## LiNiCoF₆ in #102
r2SCAN+U results
me*: 36.00 mₑ

## Sr₃Rh₄Pb₁₃ in #223
r²SCAN results
R(450 nm): 54 %
R(550 nm): 57 %
R(633 nm): 62 %
R(650 nm): 63 %

## Mg₃Ni₈In in #160
r²SCAN results
shortest Ni–Ni bond length: 2.39 angstrom
Mg–Ni nearest-neighbor distance: 2.78 angstrom
Ni–In nearest-neighbor distance: 2.81 angstrom

## NaSbP2S6 in P21
r²SCAN results
11 component of the elastic stiffness tensor in Voigt notation: 31.3 GPa
12 component of the elastic stiffness tensor in Voigt notation: 12.3 GPa
13 component of the elastic stiffness tensor in Voigt notation: 10.5 GPa
22 component of the elastic stiffness tensor in Voigt notation: 22.5 GPa
23 component of the elastic stiffness tensor in Voigt notation: 12.6 GPa
33 component of the elastic stiffness tensor in Voigt notation: 26.0 GPa

## ZnAl2S4 in P-42m
r2SCAN shifted to the HSE06 gap results
static refractive index n(0): 2.20
electronic part of the relative permittivity (εel): 4.83
index of refraction n for 589 nm light: 2.27
Δn(λ → ∞): 0.012
birefringence value (Δn) at λ = 589 nm: 0.012
Abbe value: 24

## Ra3SrTe4 in Cmmm
HSE06 results
calculated smallest direct band-gap energy Eg,dir: 2.50 eV
calculated band gap including spin-orbit coupling: 2.16 eV
calculated min. direct gap (incl. SOC): 2.17 eV

## RbKNaBP₂ in #12
r2SCAN+rVV10 results
effective mass of holes in the b direction: 1.0 mₑ
hole effective mass at 20° from the c axis: 3.3 mₑ
mh at 20° to the (100) plane normal: 8.5 mₑ

## Cs2PdSb2 in Cmcm
r2SCAN+rVV10 results
dE_g/dP: -82.4 meV/GPa
calculated volumetric deformation potential of the energy gap: 1.51 eV
calculated rate of change of the minimum vertical gap with the natural logarithm of volume: 1.80 eV
hydrostatic bulk modulus: 18.4 GPa

## Tl₃USe₃ in #11
r2SCAN+rVV10 results
absolute local spin moment on U including SOC: 2.34 Bohr magnetons
net spin moment with SOC: 2.58 μB per formula unit

## C15H11AgCl3N5O3 in P-1
r2SCAN+rVV10 results
number of 4d electrons per silver atom in filled states: 9.9
band center ε_4d − E_VBM of occupied Ag states: -1.85 eV
number of 2p electrons per carbon atom in filled states: 2.6
band center ε_2p − E_VBM of occupied C states: -5.64 eV
number of 2p electrons per oxygen atom in filled states: 4.5
band center ε_2p − E_VBM of occupied O states: -3.67 eV

## Li2MnF5 in C2/c
r2SCAN+U results
bulk modulus B: 57 GPa

## InGaSn in Fmmm
r²SCAN results
number of 5s electrons per indium atom in filled states: 1.3
normalized first moment of the occupied In 5s projected density of states about EF: -4.47 eV
number of 5p electrons per indium atom in filled states: 1.6
normalized first moment of the occupied In 5p projected density of states about EF: -3.94 eV
number of 4s electrons per gallium atom in filled states: 1.3
normalized first moment of the occupied Ga 4s projected density of states about EF: -5.61 eV

## InPSeS₃ in #1
r2SCAN+rVV10 results
rigidity modulus: 13.8 GPa
elastic modulus (E): 35.1 GPa
negative ratio of transverse to axial strain: 0.27
crystal density: 3.55 g/cm3
hydrostatic bulk modulus: 25.0 GPa
universal elastic anisotropy (AU): 2.2

## Mg₂Ni₂Ga in #15
r²SCAN results
magnesium electric field gradient (Vzz): 1.33 ×10²¹ V/m²
asymmetry parameter of the electric field gradient at Mg: 0.77
Mg NQCC (absolute value): 6.40 MHz
highest nuclear quadrupole resonance frequency of magnesium: 1.76 MHz
nickel electric field gradient (Vzz): -3.50 ×10²¹ V/m²
asymmetry parameter of the electric field gradient at Ni: 0.21

## V₄ZnC₂S in #187
r²SCAN results
plasma frequency: 3.29 eV
√⟨v_F²⟩: 2.56 ×10⁵ m/s
figure of merit ρ0λ: 13.0 ×10⁻¹⁶ Ω m²
minimum plasma frequency: 3.23 eV
ħω_p (max): 3.32 eV
best-axis ρλ: 12.6 ×10⁻¹⁶ Ω m²

## C₇H₉NO₄S in #2
r2SCAN+rVV10 results
calculated bandgap: 3.8 eV